Computed values

an intermediate of the gas-phase ligand exchange AlF3 + Al(CH3)2Cl → AlClF2 + Al(CH3)2F, singlet, with both the old and the new bonds by ωB97X-D3(BJ) → ΔS(298 K, 1 bar) relative to separated reactants -171.3 J/(mol K), sum of Hirshfeld atomic charges Σq over the fragment from reactant 1 -0.15 e
RhCl(PF3)2···CH4 precursor complex on the gas-phase oxidative-addition pathway to RhH(CH3)Cl(PF3)2, singlet by ωB97X-D3(BJ) → ΔS(298 K, 1 bar) relative to separated reactants -136.8 J/(mol K), d(Rh–H) of the additional bond between the reactants 2.10 Å, Rh-H MBO (additional reactant–reactant bond) 0.13, sum of Hirshfeld atomic charges Σq over the fragment from reactant 1 -0.10 e
product complex of the gas-phase ligand exchange Rh(CH2CHCH2)3 + SiH3N(CH3)2 → Rh(CH2CHCH2)2(N(CH3)2) + SiH3CH2CHCH2, singlet by ωB97X-D3(BJ) → ΔS(298 K, 1 bar) relative to separated reactants -217.2 J/(mol K), sum of Hirshfeld atomic charges Σq over the fragment from reactant 1 0.29 e
reactant complex of the gas-phase protolysis Al(N(CH3)2)3 + HCOOH → Al(N(CH3)2)2(HCOO) + HN(CH3)2, singlet by ωB97X-D3(BJ) → ΔS(298 K, 1 bar) relative to separated reactants -138.1 J/(mol K), sum of Hirshfeld atomic charges Σq over the fragment from reactant 1 -0.20 e
MoI4···NH3 precursor complex on the gas-phase oxidative-addition pathway to MoH(NH2)I4, triplet by ωB97X-D3(BJ) → ΔS(298 K, 1 bar) relative to separated reactants -141.5 J/(mol K), sum of Hirshfeld atomic charges Σq over the fragment from reactant 1 -0.21 e, total spin population on the atoms of the first reactant 1.97
reactant complex of the gas-phase reaction Mo(cyclo[CH2CHCHCHCHCHCH])(CO)2 + SiH3NHSiH3 → MoH(cyclo[CH2CHCHCHCHCHCH])(N(SiH3)2)(CO)2, singlet; second reactant: a molecular model of an imide bridge; surface modeled: silicon nitride by ωB97X-D3(BJ) → ΔS(298 K, 1 bar) relative to separated reactants -205.8 J/(mol K), d(Mo–Si) of the additional bond between the reactants 2.51 Å, Mo-Si MBO (additional reactant–reactant bond) 0.68, d(Mo–H) of the additional bond between the reactants 1.72 Å, Mo-H MBO (additional reactant–reactant bond) 0.55, sum of Hirshfeld atomic charges Σq over the fragment from reactant 1 0.24 e
product-complex minimum on the gas-phase potential energy surface for the protolysis WCl5 + N2H4 → W(NH2NH)Cl4 + HCl, doublet by ωB97X-D3(BJ) → ΔS(298 K, 1 bar) relative to separated reactants -149.3 J/(mol K), sum of Hirshfeld atomic charges Σq over the fragment from reactant 1 -0.28 e, total spin population on the atoms of the first reactant 0.95
complex of ZrHF3 with Al(CH3)2F formed when ZrF4 and AlH(CH3)2 exchange ligands in the gas phase, singlet by ωB97X-D3(BJ) → ΔS(298 K, 1 bar) relative to separated reactants -156.8 J/(mol K), d(F–Al) of the additional bond between the reactants 1.85 Å, F-Al MBO (additional reactant–reactant bond) 0.54, sum of Hirshfeld atomic charges Σq over the fragment from reactant 1 -0.03 e
reactant complex of the gas-phase ligand exchange MoOF4 + SiH3N(CH3)2 → MoO(N(CH3)2)F3 + SiH3F, singlet by ωB97X-D3(BJ) → ΔS(298 K, 1 bar) relative to separated reactants -187.5 J/(mol K), sum of Hirshfeld atomic charges Σq over the fragment from reactant 1 -0.11 e
NiCl2···N2H4 precursor complex on the gas-phase protolysis pathway to Ni(NH2NH)Cl + HCl, triplet by ωB97X-D3(BJ) → ΔS(298 K, 1 bar) relative to separated reactants -130.4 J/(mol K), sum of Hirshfeld atomic charges Σq over the fragment from reactant 1 -0.26 e, total spin population on the atoms of the first reactant 1.91
Nb(CH3)3Cl2···HCl precursor complex on the gas-phase protolysis pathway to Nb(CH3)2Cl3 + CH4, singlet by ωB97X-D3(BJ) → ΔS(298 K, 1 bar) relative to separated reactants -109.7 J/(mol K), sum of Hirshfeld atomic charges Σq over the fragment from reactant 1 0.01 e
the reactant complex of the gas-phase reaction CH3C(O)OH + cyclo[NHSiH2NHSiH2] → CH3C(O)OSiH2NHSiH2NH2, singlet; second reactant: a molecular model of a silazane ring of two Si; surface modeled: silicon nitride by ωB97X-D3(BJ) (remark: a structure keeps a stray imaginary mode) → ΔS(298 K, 1 bar) relative to separated reactants -154.8 J/(mol K)
product complex (PC) of C6H5NH2(g) + Si(OCH3)(OSiH3)3(g) → Si(OH)(OSiH3)3(g) + C6H5NHCH3(g), singlet; second reactant: a molecular model of a methoxy group; surface modeled: silica by ωB97X-D3(BJ) → ΔS(298 K, 1 bar) relative to separated reactants -203.5 J/(mol K), sum of Hirshfeld atomic charges Σq over the fragment from reactant 1 0.23 e
association complex formed by ScCl3 and SiH2Cl2 in the gas phase before they exchange ligands to yield ScHCl2 and SiHCl3, singlet by ωB97X-D3(BJ) → ΔS(298 K, 1 bar) relative to separated reactants -147.3 J/(mol K), d(Sc–Cl) of the additional bond between the reactants 2.57 Å, Sc-Cl MBO (additional reactant–reactant bond) 0.40, sum of Hirshfeld atomic charges Σq over the fragment from reactant 1 -0.26 e
complex of Ta(C2H5)Br4 with Al(C2H5)2Br formed when TaBr5 and Al(C2H5)3 exchange ligands in the gas phase, singlet by ωB97X-D3(BJ) → ΔS(298 K, 1 bar) relative to separated reactants -193.7 J/(mol K), d(Br–Al) of the additional bond between the reactants 2.45 Å, Br-Al MBO (additional reactant–reactant bond) 0.59, sum of Hirshfeld atomic charges Σq over the fragment from reactant 1 0.09 e
complex of ZrCl3I with AlClI2 formed when ZrCl4 and AlI3 exchange ligands in the gas phase, singlet by ωB97X-D3(BJ) → ΔS(298 K, 1 bar) relative to separated reactants -170.7 J/(mol K), d(Zr–I) of the additional bond between the reactants 3.01 Å, Zr-I MBO (additional reactant–reactant bond) 0.55, d(Cl–Al) of the additional bond between the reactants 2.18 Å, Cl-Al MBO (additional reactant–reactant bond) 0.85, sum of Hirshfeld atomic charges Σq over the fragment from reactant 1 -0.10 e
product complex of the gas-phase protolysis Cu(iPr-amd) + HCOOH → Cu(HCOO) + HiPr-amd, singlet; HiPr-amd: N,N'-diisopropylacetamidine, iPr-amd: N,N'-diisopropylacetamidinate by ωB97X-D3(BJ) → ΔS(298 K, 1 bar) relative to separated reactants -179.0 J/(mol K), sum of Hirshfeld atomic charges Σq over the fragment from reactant 1 0.39 e
reactant complex of the gas-phase reaction Hf(CH3O)3Cp + Si(O)(OSiH3)2 → Hf(OSi(OSiH3)2(cyclo[CHCHCHCHCH]))(CH3O)3, singlet; second reactant: a molecular model of a silanone, which is an Si=O; surface modeled: silica by ωB97X-D3(BJ) → ΔS(298 K, 1 bar) relative to separated reactants -221.6 J/(mol K), d(Hf–O) of the additional bond between the reactants 2.23 Å, Hf-O MBO (additional reactant–reactant bond) 0.38, sum of Hirshfeld atomic charges Σq over the fragment from reactant 1 0.39 e
the product complex of the gas-phase abstraction ReF6 + SiH3 → ReF5 + SiH3F, triplet by ωB97X-D3(BJ) → ΔS(298 K, 1 bar) relative to separated reactants -125.7 J/(mol K), sum of Hirshfeld atomic charges Σq over the fragment from reactant 1 -0.31 e, total spin population on the atoms of the first reactant 1.99
reactant complex of the gas-phase oxygen transfer Rh(acac) + N2O → RhO(acac) + N2, triplet; acac: acetylacetonate by ωB97X-D3(BJ) (remark: a ground state's spin is unsure) → ΔS(298 K, 1 bar) relative to separated reactants -140.7 J/(mol K)
intermediate of the gas-phase ligand exchange Ir(C2H4)2Cp + AlH3 → IrH(C2H4)2 + AlH2Cp, singlet, with both the old and the new bonds by ωB97X-D3(BJ) → ΔS(298 K, 1 bar) relative to separated reactants -168.5 J/(mol K), d(Ir–Al) of the additional bond between the reactants 2.42 Å, Ir-Al MBO (additional reactant–reactant bond) 0.60, d(Ir–H) of the additional bond between the reactants 1.71 Å, Ir-H MBO (additional reactant–reactant bond) 0.48, sum of Hirshfeld atomic charges Σq over the fragment from reactant 1 -0.17 e
the product complex of the gas-phase ligand exchange HfCl4 + Al(N(CH3)2)3 → Hf(N(CH3)2)Cl3 + Al(N(CH3)2)2Cl, singlet by ωB97X-D3(BJ) → ΔS(298 K, 1 bar) relative to separated reactants -198.5 J/(mol K), d(Hf–N) of the additional bond between the reactants 2.24 Å, Hf-N MBO (additional reactant–reactant bond) 0.65, sum of Hirshfeld atomic charges Σq over the fragment from reactant 1 -0.19 e
complex of Hf(CH3O)3(CH3) with Al(CH3O)(CH3)2 formed when Hf(CH3O)4 and Al(CH3)3 exchange ligands in the gas phase, singlet by ωB97X-D3(BJ) → ΔS(298 K, 1 bar) relative to separated reactants -184.0 J/(mol K), d(O–Al) of the additional bond between the reactants 1.83 Å, O-Al MBO (additional reactant–reactant bond) 0.61, sum of Hirshfeld atomic charges Σq over the fragment from reactant 1 0.15 e
product complex of the gas-phase protolysis ScCp3 + HI → ScCp2I + CpH, singlet by ωB97X-D3(BJ) → ΔS(298 K, 1 bar) relative to separated reactants -125.0 J/(mol K), sum of Hirshfeld atomic charges Σq over the fragment from reactant 1 0.24 e
product complex of the gas-phase protolysis Sc(N(CH3)2)3 + HCl → Sc(N(CH3)2)2Cl + HN(CH3)2, singlet by ωB97X-D3(BJ) → ΔS(298 K, 1 bar) relative to separated reactants -135.5 J/(mol K), sum of Hirshfeld atomic charges Σq over the fragment from reactant 1 0.19 e
association complex formed by WOCl4 and Al(C2H5)3 in the gas phase before they exchange ligands to yield WO(C2H5)Cl3 and Al(C2H5)2Cl, singlet by ωB97X-D3(BJ) → ΔS(298 K, 1 bar) relative to separated reactants -201.3 J/(mol K), sum of Hirshfeld atomic charges Σq over the fragment from reactant 1 0.15 e
intermediate in the gas-phase exchange of ligands between HfCl4 and AlH3 to give HfHCl3 and AlH2Cl, singlet, with both the old and the new bonds by ωB97X-D3(BJ) → ΔS(298 K, 1 bar) relative to separated reactants -143.2 J/(mol K), d(Hf–Al) of the additional bond between the reactants 2.74 Å, Hf-Al MBO (additional reactant–reactant bond) 0.39, d(Hf–H) of the additional bond between the reactants 2.11 Å, Hf-H MBO (additional reactant–reactant bond) 0.34, sum of Hirshfeld atomic charges Σq over the fragment from reactant 1 -0.10 e
intermediate in the gas-phase exchange of ligands between TiI4 and Al(CH3)3 to give Ti(CH3)I3 and Al(CH3)2I, singlet, with both the old and the new bonds by ωB97X-D3(BJ) → ΔS(298 K, 1 bar) relative to separated reactants -186.6 J/(mol K), d(Ti–Al) of the additional bond between the reactants 2.67 Å, Ti-Al MBO (additional reactant–reactant bond) 0.25, d(Ti–C) of the additional bond between the reactants 2.49 Å, Ti-C MBO (additional reactant–reactant bond) 0.45, sum of Hirshfeld atomic charges Σq over the fragment from reactant 1 -0.07 e
the reactant complex of the gas-phase protolysis MoCl5 + HCOOH → Mo(HCOO)Cl4 + HCl, doublet by ωB97X-D3(BJ) → ΔS(298 K, 1 bar) relative to separated reactants -167.4 J/(mol K), sum of Hirshfeld atomic charges Σq over the fragment from reactant 1 -0.12 e, total spin population on the atoms of the first reactant 0.98
the reactant complex of the gas-phase ligand exchange IrF6 + AlCl3 → IrClF5 + AlCl2F, quartet by ωB97X-D3(BJ) → ΔS(298 K, 1 bar) relative to separated reactants -138.3 J/(mol K), d(F–Al) of the additional bond between the reactants 1.87 Å, F-Al MBO (additional reactant–reactant bond) 0.58, sum of Hirshfeld atomic charges Σq over the fragment from reactant 1 -0.15 e, total spin population on the atoms of the first reactant 2.00
the reactant complex of the gas-phase protolysis NbF5 + (CH3)2NNH2 → Nb(CH3N(CH3)NH)F4 + HF, singlet by ωB97X-D3(BJ) → ΔS(298 K, 1 bar) relative to separated reactants -182.1 J/(mol K), sum of Hirshfeld atomic charges Σq over the fragment from reactant 1 -0.24 e
intermediate of the gas-phase oxidative addition Ir(acac)(CO) + CH4 → IrH(acac)(CH3)(CO), singlet, with both the old and the new bonds; acac: acetylacetonate by ωB97X-D3(BJ) → ΔS(298 K, 1 bar) relative to separated reactants -130.7 J/(mol K), sum of Hirshfeld atomic charges Σq over the fragment from reactant 1 -0.12 e